Calculated properties

| compound | space group | case | theory | remark | result |
|---|---|---|---|---|---|
| Li3N | P6/mmm, #191 | S_{N}, sublattice concentration 1/8 | PBEsol | doubtful: the moment doesn't fit the electron count, so bands are partly filled on this k-mesh | M_tot per cell 0.704 Bohr magnetons; maximum local spin moment 0.010 Bohr magnetons |
| ordered In1.5Al0.5NP | Amm2, #38 | neutral V_{P}, 32-atom supercell | LDA | doubtful | M_tot per cell 0.000 Bohr magnetons; maximum local spin moment 0.000 Bohr magnetons |
| KMnF4 | P21/c, #14 | neutral O_{i}, 24-atom supercell | PBEsol | - | M_tot per cell 16 Bohr magnetons; maximum local spin moment 3.317 Bohr magnetons |
| β-Li3TaO4 | - | Ru_{Ta}, sublattice concentration 1/4 | optB88-vdW | - | M_tot per cell 3.001 Bohr magnetons; maximum local spin moment 1.891 Bohr magnetons |
| ordered Sc0.5Ga0.25Al0.25N | Pm, #6 | Zn_{Ga}, sublattice concentration 1/4 | r²SCAN+rVV10 | - | M_tot per cell 1 Bohr magnetons; maximum local spin moment 0.533 Bohr magnetons |
| Ba3SiO5 | I4/mcm | Au substituting for Si, 1 in 4 | r²SCAN-L | - | M_tot per cell 1.001 Bohr magnetons; maximum local spin moment 0.201 Bohr magnetons |
| Cd2HgZn3S6 | P3m1, #156 | As_{S} (next to 1 Hg and 3 Zn), sublattice concentration 1/18 | HSE06 | doubtful: a missing or small moment may come from starting with too little spin, or none | M_tot per cell 0.000 Bohr magnetons; maximum local spin moment 0.000 Bohr magnetons |
| TeAsI | C2/m, #12 | neutral V_{As}, 36-atom supercell | r²SCAN+D3(BJ) | doubtful: the moment doesn't fit the electron count, so bands are partly filled on this k-mesh | M_tot per cell 0.779 Bohr magnetons; maximum local spin moment 0.317 Bohr magnetons |
| MgAl2O4 | I41/amd, #141 | Mn_{Mg}, sublattice concentration 1/4 | r2SCAN | - | M_tot per cell 5 Bohr magnetons; maximum local spin moment 4.443 Bohr magnetons |
| CuAsSe2 | Pnma, #62 | Mn_{Cu}, Mn doping level: 12.5% | LDA | doubtful: the moment doesn't fit the electron count, so bands are partly filled on this k-mesh | M_tot per cell 4.946 Bohr magnetons; maximum local spin moment 3.972 Bohr magnetons |
| NiPtO3 | R-3 | F substituting for O, 1 in 24 | PBEsol | not the ground state; doubtful | M_tot per cell 15 Bohr magnetons |
| ordered Ge0.8Si0.2 | I41/amd, #141 | neutral V_{Si}, 50-atom supercell | PBEsol | doubtful | M_tot per cell 0.179 Bohr magnetons; maximum local spin moment 0.011 Bohr magnetons |
| MgH6Cu3O6Cl2 | P-3m1, #164 | neutral V_{Cu}, 36-atom supercell | PBEsol+SOC | - | M_tot per cell 2.904 Bohr magnetons; maximum local spin moment 0.556 Bohr magnetons; maximum magnitude of the site-projected orbital moment 0.051 Bohr magnetons |
| Cd6S4SeTe | P3m1, #156 | neutral V_{Cd} (site 4 of 6), 36-atom supercell | r2SCAN | doubtful | M_tot per cell 0.241 Bohr magnetons; maximum local spin moment 0.142 Bohr magnetons |
| Ba3SrNb2O9 | P-3m1 | Na substituting for Ba (12-fold site), 1 in 9 | mBEEF | - | M_tot per cell 1 Bohr magnetons; maximum local spin moment 0.135 Bohr magnetons |
| HfTi2O6 | Cm, #8 | neutral V_{Ti} (site 2 of 2), 36-atom supercell | r²SCAN+rVV10 | - | M_tot per cell 2 Bohr magnetons; maximum local spin moment 0.723 Bohr magnetons |
| ZrS3 | P21/m | Lu substituting for Zr, 1 in 8 | r²SCAN+D3(BJ) | - | M_tot per cell 0.990 Bohr magnetons; maximum local spin moment 0.089 Bohr magnetons |
| AgPS4 | P-1, #2 | neutral V_{Ag} (site 2 of 2), 36-atom supercell | r²SCAN+D3(BJ) | - | M_tot per cell 1 Bohr magnetons; maximum local spin moment 0.237 Bohr magnetons |
| monoclinic YNbO4 | - | Ru_{Y}, sublattice concentration 1/4 | TM | - | M_tot per cell 5 Bohr magnetons; maximum local spin moment 3.730 Bohr magnetons |
| Li3ClI2 | Imm2, #44 | Te_{I}, sublattice concentration 1/10 | PBEsol | - | M_tot per cell 1 Bohr magnetons; maximum local spin moment 0.422 Bohr magnetons |
| CoPO4 | Pnma, #62 | Ni_{Co}, Ni doping level: 25% | r2SCAN | not the ground state; doubtful: two programs disagree under PBEsol | M_tot per cell 13 Bohr magnetons; maximum local spin moment 3.029 Bohr magnetons |
| SnGe5N8 | I-4 | neutral Ge vacancy (site 2 of 2), 28-atom cell | r2SCAN | - | M_tot per cell 4 Bohr magnetons; maximum local spin moment 0.558 Bohr magnetons |
| Y3TaO7 | P-1, #2 | P_{O} (site 1 of 7), sublattice concentration 1/28 | PBEsol | - | M_tot per cell 1 Bohr magnetons; maximum local spin moment 0.447 Bohr magnetons |
| Rb2Sb2Al2O7 | P-3m1 | N substituting for O (5-fold site), 1 in 14 | LAK | - | M_tot per cell 1 Bohr magnetons; maximum local spin moment 0.596 Bohr magnetons |
| Ca3CoMnO6 | R-3c, #167 | neutral V_{O}, 44-atom supercell | r2SCAN | - | M_tot per cell 24 Bohr magnetons; maximum local spin moment 3.069 Bohr magnetons |
| Sr3Sn2O7 | Cmcm, #63 | Mn_{Sn}, sublattice concentration 1/8 | mBEEF | - | M_tot per cell 3 Bohr magnetons; maximum local spin moment 2.809 Bohr magnetons |
| LiNbO3-type MgTiO3 | - | W_{Ti}, sublattice concentration 1/8 | r2SCAN | - | M_tot per cell 1.999 Bohr magnetons |
| ZrTa2MoS8 | Pmm2, #25 | neutral V_{S} (next to 1 Ta and 2 Zr), 24-atom supercell | r²SCAN+rVV10 | doubtful | M_tot per cell 0.035 Bohr magnetons |
| ordered Sc0.2In0.6Ga0.2N | R3m, #160 | neutral V_{N} (next to 3 In and 1 Sc), 30-atom supercell | r²SCAN+D3(BJ) | doubtful: the moment doesn't fit the electron count, so bands are partly filled on this k-mesh | M_tot per cell 0.875 Bohr magnetons; maximum local spin moment 0.081 Bohr magnetons |
| Na2BiSbO4 | C2, #5 | N_{O} (3-fold site), sublattice concentration 1/16 | TM | - | M_tot per cell 1 Bohr magnetons; maximum local spin moment 0.248 Bohr magnetons |
| CsBr3 | R-3m, #166 | Se_{Br} (2-fold site), sublattice concentration 1/24 | OFR2 | - | M_tot per cell 1 Bohr magnetons; maximum local spin moment 0.417 Bohr magnetons |
| MgGaAlO4 | Cm, #8 | neutral Mg_{Ga}, 28-atom supercell | PBEsol | - | M_tot per cell 1 Bohr magnetons; maximum local spin moment 0.184 Bohr magnetons |